Relaxed structures from a DFT study of interstitial F near the interface of amorphous HfO2 on amorphous InGaZn4O7

They can include metastable forms and reference structures, such as a clean host or a free molecule. Learned potentials proposed many of the starting structures, and made any amorphous part.

A periodic cell (FGa11Hf40In11O157Zn44, charge -1), relaxed in HSE06:
264
Lattice="11 0 0 0 11 0 0 0 26.5684" pbc="T T T"
O 4.392 8.556 0.099
O 2.905 6.454 0.618
O 10.878 7.125 0.553
In 1.515 2.529 0.833
O 6.735 8.938 0.981
Zn 7.354 7.073 1.094
O 9.821 9.506 1.065
Zn 0.227 10.799 1.135
Zn 5.925 1.718 1.299
O 6.158 5.524 1.334
O 1.223 4.479 1.425
Zn 2.865 8.358 1.395
In 8.012 10.483 1.48
O 5.118 10.916 1.521
O 1.892 9.95 1.582
Zn 4.408 6.057 1.926
O 10.94 1.609 2.033
Zn 3.335 0.06 2.218
Zn 10.205 7.899 2.233
O 7.915 1.323 2.376
O 2.666 1.887 2.454
O 5.5 3.098 2.579
Zn 5.532 9.152 2.555
O 8.919 4.075 2.708
Zn 6.941 4.32 2.687
Ga 9.352 2.319 2.787
O 8.446 7.195 2.789
O 4.213 7.803 2.87
Zn 1.502 5.145 3.172
O 3.492 5.399 3.585
O 7.045 9.918 3.611
Zn 1.04 1.845 3.733
In 3.809 3.204 3.695
O 0.149 6.476 3.687
O 10.268 9.129 4.003
In 9.065 5.664 4.127
O 4.016 10.59 4.069
Zn 5.833 0.239 4.394
O 1.785 3.528 4.425
Zn 8.212 8.612 4.385
O 10.026 1.861 4.528
O 7.1 4.864 4.614
Ga 3.644 7.037 4.583
O 2.209 8.331 4.633
Zn 10.136 10.921 4.734
Ga 0.427 7.915 4.814
O 1.312 0.294 5.109
O 5.042 2.084 5.056
Ga 2.759 10.014 5.199
Zn 6.399 3.359 5.509
O 8.296 7.162 5.679
O 5.067 7.386 5.694
Zn 1.079 4.662 5.898
O 10.069 4.937 5.868
Zn 9.602 3.039 6.109
Zn 6.54 6.139 6.068
O 8.939 10.447 6.171
O 2.403 6.064 6.279
O 6.034 10.855 6.406
O 0.108 7.9 6.618
Ga 1.217 1.327 6.661
Zn 4.691 1.302 6.776
O 7.798 2.425 6.76
Zn 5.385 8.982 6.753
O 0.501 2.973 6.931
O 5.397 4.525 6.906
O 3.316 9.489 6.915
Ga 7.702 0.515 6.974
In 9.482 6.546 7.331
O 2.881 1.12 7.43
Zn 10.204 9.548 7.381
Zn 3.732 5.29 7.493
Zn 2.017 7.643 7.569
O 0.184 0.255 7.743
O 7.668 5.516 8.022
In 6.608 3.662 8.439
O 6.359 8.341 8.369
O 5.269 2.027 8.509
Ga 2.679 10.447 8.493
Zn 0.67 3.879 8.723
O 10.699 5.558 8.744
O 7.714 0.264 8.781
O 9.407 8.381 8.767
O 2.636 4.139 8.906
O 3.522 6.884 8.859
O 1.5 9.061 8.882
Zn 3.35 2.347 9.218
Ga 0.277 0.908 9.468
Zn 4.651 8.351 9.481
Zn 5.754 0.539 9.634
In 6.761 6.46 9.622
O 4.213 10.247 9.616
O 10.711 2.579 9.81
In 7.715 9.339 9.815
O 2.075 0.767 9.857
O 5.376 4.899 10.045
In 10.95 8.93 10.305
O 7.383 3.121 10.417
O 10.143 10.864 10.407
Zn 8.265 1.35 10.457
In 3.329 5.506 10.456
Ga 10.284 5.914 10.469
O 8.443 6.116 10.894
O 6.079 7.983 10.869
O 4.105 2.085 11.049
O 0.515 7.118 11.094
O 6.916 10.977 11.109
Zn 5.588 3.354 11.38
O 8.941 8.858 11.496
In 3.344 10.972 11.549
Zn 8.432 4.268 11.649
O 10.429 4.546 11.713
Zn 10.764 2.62 11.771
O 1.61 9.797 11.94
O 2.316 4.604 12.067
O 3.72 6.922 12.052
Zn 2.061 7.947 12.186
O 9.085 1.593 12.312
Zn 9.422 10.61 12.254
Zn 2.756 2.671 12.38
Zn 8.32 7.381 12.566
Ga 5.174 7.941 12.586
O 4.727 9.728 12.587
O 1.04 1.817 12.934
Zn 6.374 10.784 12.958
Zn 0.534 5.459 13.085
O 5.153 4.015 13.181
O 6.556 7.026 13.428
O 3.739 0.917 13.463
O 8.177 4.092 13.564
Zn 3.474 5.092 13.63
Zn 1.054 10.832 13.688
O 6.542 1.618 13.79
O 1.401 7.108 13.792
Ga 8.272 2.267 13.89
O 9.564 6.633 13.899
O 10.206 9.95 13.881
Zn 6.492 5.084 14.002
O 7.191 9.594 14.283
O 2.954 3.18 14.375
Zn 10.747 8.103 14.37
O 10.913 4.238 14.609
Zn 4.074 10.242 14.617
Hf 4.806 2.232 14.683
O 4.521 8.191 14.722
Hf 1.123 2.665 14.949
O 2.19 9.689 14.893
O 9.308 1.517 15.203
Hf 9.273 5.217 15.363
O 3.116 5.737 15.438
Hf 8.758 10.333 15.388
O 0.985 0.825 15.543
Hf 2.581 7.688 15.451
Hf 6.526 7.853 15.53
O 7.284 5.901 15.62
O 4.766 0.688 16.024
O 5.099 3.749 16.06
O 8.479 8.352 16.122
O 8.138 3.733 16.221
O 0.653 7.913 16.179
O 7.525 0.458 16.548
O 10.271 9.98 16.611
O 1.801 3.312 16.745
Hf 1.321 10.277 16.86
O 5.415 6.596 17.008
O 5.879 9.12 16.993
Hf 3.392 4.589 17.123
O 9.815 6.019 17.123
O 2.913 8.783 17.197
Hf 8.696 2.071 17.282
Hf 6.612 4.746 17.411
Hf 10.103 8.037 17.488
Hf 5.849 0.091 17.664
O 1.942 0.735 18.017
O 10.207 3.488 17.954
Hf 4.495 7.938 18.176
O 10.167 1.027 18.279
O 2.965 6.228 18.256
O 7.28 2.96 18.417
Hf 0.903 2.332 18.473
O 4.913 4.315 18.509
O 0.342 9.402 18.641
O 7.708 5.875 18.77
O 8.743 8.703 18.92
O 7.547 0.426 19.006
O 4.774 9.874 18.961
O 2.425 3.773 19.066
O 5.034 1.488 19.151
Hf 9.618 5.097 19.167
O 0.264 6.865 19.296
Hf 9.37 10.655 19.591
O 5.619 7.411 19.827
Hf 1.849 5.649 19.997
Hf 4.196 3.201 20.059
Hf 7.667 7.643 20.259
O 0.742 1.891 20.448
Hf 7.282 2.052 20.425
O 8.748 3.677 20.434
O 0.173 4.449 20.358
Hf 1.076 8.754 20.36
O 2.4 10.299 20.526
Hf 4.349 10.98 20.526
O 2.748 7.538 20.588
O 9.08 1.209 20.878
O 9.047 6.404 20.933
O 5.888 3.478 21.078
O 10.888 10.331 21.053
O 3.364 1.654 21.218
O 3.429 4.891 21.197
O 8.343 9.523 21.265
O 6.166 0.498 21.37
Hf 10.25 2.842 21.497
Hf 4.655 7.41 21.665
Hf 1.606 0.675 21.856
O 4.686 9.455 21.867
O 6.701 7.977 22.124
O 10.966 8.043 22.065
O 1.245 5.927 22.298
O 5.651 5.909 22.626
O 7.59 2.466 22.69
Hf 9.967 6.144 22.723
Hf 6.555 10.025 22.672
O 1.476 3.161 22.844
Hf 9.851 9.853 22.795
O 10.831 1.113 22.926
Hf 6.384 4.068 23.008
O 1.752 9.715 22.993
O 10.151 4.102 23.079
Hf 2.707 4.604 23.088
O 3.501 7.288 23.335
O 8.082 5.433 23.462
Hf 1.493 7.706 23.472
O 8.239 10.859 23.496
O 4.456 3.472 23.593
O 8.915 7.987 23.613
O 2.335 1.006 23.804
Hf 7.019 7.068 24.106
O 5.699 0.557 24.217
O 5.95 8.846 24.446
Hf 0.46 2.377 24.518
Hf 7.666 1.48 24.595
O 10.943 6.734 24.554
O 10.826 9.566 24.626
Hf 4.02 1.864 24.847
Zn 9.056 4.088 24.846
O 2.379 5.67 24.811
O 9.478 2.07 25.046
O 7.085 3.515 24.989
Hf 1.84 10.397 24.975
O 5.543 6.061 25.238
O 2.139 8.398 25.296
Hf 3.859 7.122 25.428
O 2.309 2.911 25.522
O 10.916 4.099 25.666
Hf 9.734 8.172 25.695
F 8.298 9.569 25.654
O 3.663 10.984 25.744
O 8.159 6.891 25.875
O 0.798 0.839 26.045
Hf 5.552 10.129 26.072
Zn 5.848 4.381 26.291
O 7.06 0.634 26.435
O 4.918 2.665 26.397
Hf 0.995 5.657 26.352

A periodic cell (FGa11Hf40In11O157Zn44, charge -1), relaxed in HSE06:
264
Lattice="11 0 0 0 11 0 0 0 26.5684" pbc="T T T"
O 2.97 6.529 0.529
O 10.821 7.252 0.493
In 1.69 2.668 0.717
Zn 5.78 1.675 1.078
Zn 7.492 6.505 1.109
O 9.73 9.609 1.111
O 1.837 10.062 1.06
Zn 0.061 10.976 1.063
O 1.328 4.598 1.306
Zn 2.746 8.391 1.261
O 6.112 5.071 1.414
O 5.407 10.683 1.436
In 7.801 10.41 1.575
Zn 3.437 0.089 1.67
Zn 4.518 6.216 1.915
F 6.069 7.633 1.851
O 0.148 1.734 1.995
Zn 10.28 7.957 2.238
O 2.88 1.901 2.262
O 8.921 3.978 2.648
O 8.579 7.047 2.691
Ga 9.602 2.334 2.848
Zn 6.933 3.949 2.751
O 8.556 0.848 2.86
O 5.81 2.345 2.881
O 3.724 7.841 2.898
Zn 5.213 9.13 2.906
Zn 1.638 5.212 3.064
O 3.683 5.335 3.535
O 6.989 9.777 3.496
In 3.885 3.194 3.634
Zn 1.215 1.795 3.681
O 0.298 6.545 3.66
O 4.111 10.614 3.818
O 10.213 9.129 3.961
Zn 5.822 0.612 4.128
In 9.092 5.578 4.075
Zn 8.164 8.46 4.221
O 1.819 3.577 4.253
Zn 9.563 0.008 4.374
O 7.091 4.779 4.544
O 10.239 1.947 4.599
Ga 3.506 7.017 4.641
Ga 0.426 8.009 4.802
O 2.199 8.466 4.948
O 1.613 0.464 5.069
Ga 2.934 10.151 5.123
O 4.818 2.314 5.253
O 5.085 7.532 5.483
Zn 6.335 3.409 5.633
O 8.245 7.101 5.604
Zn 1.117 4.644 5.752
O 10.106 4.969 5.805
Zn 6.46 6.2 5.842
O 6.122 0.021 6.136
Zn 9.661 3.063 6.118
O 8.933 10.542 6.12
O 2.475 6.062 6.164
Ga 1.23 1.393 6.601
O 0.049 7.888 6.599
Zn 5.522 9.106 6.597
Zn 4.641 1.189 6.798
O 7.834 2.515 6.768
O 3.646 9.902 6.843
Ga 7.705 0.606 6.924
O 0.574 3.069 6.91
O 5.513 4.742 6.962
In 9.477 6.547 7.279
Zn 10.198 9.63 7.266
O 2.838 1.285 7.542
Zn 3.764 5.322 7.495
Zn 1.889 7.565 7.56
O 0.177 0.335 7.684
O 7.856 5.457 8.155
O 6.385 8.388 8.25
O 5.313 2.078 8.477
In 6.679 3.691 8.456
Ga 2.736 10.537 8.457
O 7.676 0.309 8.732
Zn 0.718 3.947 8.689
O 10.805 5.664 8.706
O 9.417 8.468 8.703
O 1.55 9.128 8.734
O 3.486 6.928 8.778
O 2.686 4.218 8.909
Zn 3.37 2.403 9.2
Zn 4.67 8.39 9.316
Ga 0.307 0.962 9.415
Zn 5.757 0.605 9.642
In 6.819 6.496 9.574
O 4.241 10.28 9.617
O 10.779 2.641 9.79
In 7.733 9.394 9.752
O 2.072 0.755 9.899
O 5.415 4.961 10.06
In 10.973 8.996 10.187
O 7.407 3.138 10.444
In 3.364 5.565 10.447
Ga 10.325 5.966 10.434
O 10.149 10.925 10.353
Zn 8.285 1.361 10.452
O 6.116 8.046 10.754
O 8.49 6.163 10.893
O 4.114 2.123 11.029
O 0.543 7.207 11.013
O 6.933 0.011 11.097
Zn 5.596 3.388 11.367
O 8.955 8.913 11.452
In 3.354 10.978 11.534
Zn 8.479 4.311 11.626
Zn 10.802 2.647 11.747
O 10.483 4.593 11.686
O 3.725 7.043 11.925
O 1.6 9.842 11.943
O 2.376 4.638 12.1
Zn 2.043 7.989 12.145
Zn 9.489 10.625 12.232
O 9.129 1.609 12.301
Zn 2.772 2.673 12.388
Ga 5.222 7.978 12.446
Zn 8.347 7.436 12.525
O 4.757 9.746 12.593
O 1.041 1.85 12.966
Zn 6.412 10.796 12.951
Zn 0.603 5.435 13.078
O 5.163 4.016 13.189
O 3.76 0.935 13.448
O 6.553 7.071 13.362
O 8.199 4.107 13.542
Zn 3.487 5.024 13.71
Zn 1.06 10.858 13.695
O 6.568 1.622 13.806
O 1.412 7.117 13.751
Ga 8.295 2.276 13.86
Zn 6.507 5.13 13.923
O 9.549 6.674 13.877
O 10.206 9.969 13.9
Zn 10.759 8.113 14.345
O 7.178 9.608 14.32
O 2.955 3.159 14.411
O 10.93 4.26 14.623
Zn 4.091 10.244 14.602
Hf 4.824 2.219 14.699
O 4.523 8.204 14.767
O 2.193 9.713 14.888
Hf 1.121 2.667 14.989
O 9.31 1.537 15.203
Hf 9.257 5.249 15.311
Hf 2.592 7.701 15.406
Hf 8.765 10.308 15.425
O 3.078 5.734 15.473
Hf 6.507 7.867 15.526
O 0.979 0.831 15.599
O 7.239 5.906 15.576
O 4.787 0.673 16.028
O 5.073 3.754 16.062
O 0.652 7.913 16.15
O 8.477 8.342 16.133
O 8.155 3.767 16.223
O 7.559 0.438 16.607
O 10.278 9.96 16.669
O 1.809 3.273 16.807
Hf 1.322 10.23 16.868
O 5.379 6.555 17.025
O 9.774 5.998 17.085
O 5.892 9.083 17.058
Hf 8.722 2.086 17.232
Hf 3.345 4.609 17.171
O 2.905 8.74 17.171
Hf 6.564 4.713 17.362
Hf 10.129 7.98 17.501
Hf 5.838 0.051 17.703
O 10.231 3.477 18.041
O 1.918 0.65 18.103
Hf 4.461 7.906 18.193
O 10.101 0.996 18.324
O 7.225 2.848 18.334
O 2.957 6.212 18.354
Hf 0.872 2.251 18.523
O 4.862 4.253 18.512
O 7.666 5.827 18.739
O 0.428 9.276 18.664
O 8.778 8.648 18.944
O 4.656 9.883 18.974
O 7.429 0.249 19.083
O 5.068 1.476 19.237
O 2.29 3.78 19.179
Hf 9.564 5.093 19.169
O 0.178 6.677 19.226
Hf 9.297 10.599 19.636
O 5.563 7.365 19.842
Hf 4.134 3.214 20.103
Hf 1.78 5.638 20.103
Hf 7.628 7.595 20.234
Hf 7.17 1.989 20.343
O 8.636 3.611 20.385
O 0.583 1.929 20.503
Hf 1.056 8.821 20.458
Hf 4.335 10.976 20.592
O 10.923 4.602 20.725
O 2.663 7.516 20.663
O 2.381 10.294 20.782
O 8.936 1.131 20.886
O 8.965 6.357 20.901
O 5.868 3.457 21.074
O 10.814 10.341 21.097
O 3.297 1.668 21.191
O 3.429 4.842 21.279
O 8.314 9.492 21.313
O 6.129 0.517 21.484
Hf 10.015 2.743 21.558
Hf 4.644 7.377 21.714
O 4.794 9.402 21.806
Hf 1.529 0.766 21.969
O 10.896 7.931 22.04
O 6.733 7.837 22.098
O 1.332 5.844 22.324
Hf 10.151 5.868 22.486
Hf 6.692 9.924 22.609
O 7.737 2.526 22.684
O 1.485 2.968 22.812
O 5.555 5.903 22.826
O 10.729 1.103 23.046
Hf 6.434 4.075 22.951
Hf 9.943 9.865 22.998
O 10.163 3.943 23.218
Hf 2.71 4.424 23.185
O 1.231 9.726 23.176
O 8.134 5.48 23.332
O 3.475 7.553 23.343
Hf 1.431 7.642 23.495
O 4.506 3.414 23.56
O 8.238 10.882 23.626
O 2.535 0.73 23.791
O 8.684 8.316 23.915
Hf 7.044 7.029 24.131
O 5.694 0.605 24.347
O 5.897 8.823 24.304
O 10.855 6.694 24.41
Hf 7.71 1.587 24.604
Hf 0.266 2.564 24.55
O 2.393 5.762 24.717
Hf 4.003 1.797 24.802
O 6.992 3.587 24.935
O 10.592 9.739 25.003
Zn 8.957 4.518 25.09
Hf 1.749 10.407 25.199
O 9.391 2.244 25.255
O 2.271 3.046 25.259
O 2.015 8.37 25.331
O 5.584 6.179 25.409
Hf 3.9 7.238 25.363
O 10.878 4.269 25.716
O 8.281 6.486 25.879
Hf 9.426 8.34 25.897
Hf 5.699 10.121 25.926
O 3.632 0.142 25.978
O 0.783 1.051 26.017
Zn 5.706 4.363 26.212
Hf 0.998 5.837 26.276
O 7.161 0.791 26.504
O 4.692 2.722 26.467
O 7.503 9.109 26.458
O 4.408 8.704 26.562
